| Crystal | Space group | Case | Method | Remark | Result |
|---|---|---|---|---|---|
| Br2 Cl5 Sc1 Zr2 | C2 | - | r2SCAN+rVV10 | - | V/N 26 Å3/atom |
| Au3 K1 Sn2 | Cmcm | - | r²SCAN | - | total magnetic moment per atom 0.0 μB per atom |
| Co1 Li4 O4 | Cmcm | - | r2SCAN+U | - | total magnetic moment per atom 0.0 μB per atom |
| Cr2 O6 Sb1 | P-31c | - | r²SCAN | - | largest atomic magnetic moment 2.34 Bohr magnetons; J_s 0.64 T; absolute value of the spin polarization at E_F 100 %; energetic preference for ferromagnetism over the lowest-lying alternative ordering 15 meV per magnetic atom |
| BeMoO4 (beryllium molybdate) | P3_121 | - | r2SCAN+U | - | elastic shear modulus 20.9 GPa; elastic modulus (E) 43.4 GPa |
| B4 Ti1 Y1 | P6/mmm | - | the RPA on formation and cohesion (on PBEsol's orbitals) | from hcp Ti | energy of formation from the elements within the RPA -0.83 eV atom⁻¹ |
| Li1 S8 Sn4 | P-3m1 | - | r²SCAN | - | total magnetic moment per atom 0.0 μB per atom |
| Ni7In2Si8O26 | P1 | - | r²SCAN | - | density 4.86 g/cm³; energy relative to competing phases 51 meV atom⁻¹; E_coh 5.69 eV atom⁻¹ |
| Heusler Fe2MnSi | - | double counting: fixed, kelvin: 600 | PBEsol+DMFT at 600 K with a fixed double counting, paramagnetic | - | energy gap from paramagnetic DMFT 0.0 eV; local magnetic moment at long times in dynamical mean-field theory 2.7 Bohr magnetons; DMFT instantaneous local magnetic moment 3.06 Bohr magnetons |
| Cs1 Nb2 Nd1 O7 | P4/mmm | - | r²SCAN | 4f moments left out | total magnetic moment per atom 0.0 μB per atom |
| K3 Rh5 Te10 | Cm | - | HSE | - | calculated energy gap 0.0 eV |
| Ba2PrNbO6 | P21/c | - | r2SCANh | 4f levels left out | calculated minimum direct band gap 4.45 eV |
| C2 F2 Lu3 Tb1 | R3m | - | r²SCAN | - | formation enthalpy -1.8 eV atom⁻¹ |
| Ti2IrAu | I4/mmm | no spin | r²SCAN | - | V/N 16 Å3/atom |
| H1 La1 O1 Se1 | P4/nmm | - | r²SCAN | - | V/N 20 Å3/atom |
| Co2 K1 Se2 | I4/mmm | - | r²SCAN | the magnetic order is undecided | total magnetic moment per atom 0.0 μB per atom |
| Cu2 O4 V1 | I4_1/amd | - | r²SCAN | - | largest atomic magnetic moment 0.39 Bohr magnetons; absolute value of the spin polarization at E_F 0.0 % |
| Ba2 Bi1 N2 Nb1 | P2_1/m | - | r2SCAN+rVV10 | - | density 6.32 g/cm³; energy relative to competing phases 137 meV atom⁻¹; E_coh 5.02 eV atom⁻¹ |
| Ga4 Gd1 Ni1 | Cmcm | - | r2SCAN+rVV10 | - | compression modulus 100 GPa |
| Al1 Ni2 P2 | I4/mmm | - | r²SCAN | - | density 5.26 g/cm³; energy relative to competing phases 376 meV atom⁻¹; E_coh 4.17 eV atom⁻¹; DOS at the Fermi level 0.46 per eV per atom |
| B2 C1 Ti2 | R-3m | compare: mixture | GGA-PBE | - | equilibrium volume V_0 (GGA-PBE) 9.22 Å3/atom; ΔE_f (PBE) -0.968 eV atom⁻¹ |
| delafossite silver aluminum oxide | R-3m | start: r²SCAN | G0W0@r2SCAN | - | lowest direct E_g^QP (G0W0 from r2SCAN) 4.15 eV; smallest vertical gap minus band gap by single-shot GW on r2SCAN orbitals 1.16 eV |
| Bi1 Cl1 Cs4 | P4/mmm | - | r2SCAN+rVV10 | - | density 3.92 g/cm³; energy relative to competing phases 87 meV atom⁻¹; E_coh 2.21 eV atom⁻¹ |
| Cu2 Mn1 O4 | P2_1 | - | r²SCAN | - | largest atomic magnetic moment 2.51 Bohr magnetons; J_s 0.00 T; energetic preference for ferromagnetism over the lowest-lying alternative ordering -2 meV per magnetic atom |
| Ag2 Ge1 Te2 | P-3m1 | - | GGA-PBE | - | density 6.99 g/cm³; energy relative to competing phases 21 meV atom⁻¹; E_coh 2.77 eV atom⁻¹ |
| As1 Br5 Mn4 | P1 | - | r2SCAN+U | - | largest atomic magnetic moment 4.47 Bohr magnetons; J_s 0.00 T; energetic preference for ferromagnetism over the lowest-lying alternative ordering -11 meV per magnetic atom |
| Ce1 Pt2 Rh1 | P3_121 | - | r²SCAN | - | compression modulus 188 GPa |
| Cs3 In2 Nb1 Sn3 | Cmcm | - | r²SCAN | - | V/N 41 Å3/atom |
| LiMnSi2O6 | P21/c | - | r2SCAN+U | - | V/N 10 Å3/atom |
| LaGeSi | Cmcm | - | GGA-PBE | - | V/N 24 Å3/atom |
| Co1 Ge1 V1 | F-43m | - | r²SCAN | - | calculated minimum direct band gap 1.62 eV |
| AuPO4 (gold(III) phosphate) | C2/c | - | HSE | - | calculated minimum direct band gap 3.62 eV; density 5.51 g/cm³; energy relative to competing phases -104 meV atom⁻¹ |